Computed values

We ran PBEsol (partly with r2SCAN force constants) + T-matrix on gallium at the silicon position in 4H-SiC [P6₃mc, hexagonal] (4H polytype, -1 charge state at the silicon h site) (remark: not checked against measurements; the defect's scattering is probably a little low; a weak resonance can come from the cell's size; from a small supercell, whose images affect the defect strongly) and found that its frequency of resonant phonon scattering is 5.6 THz.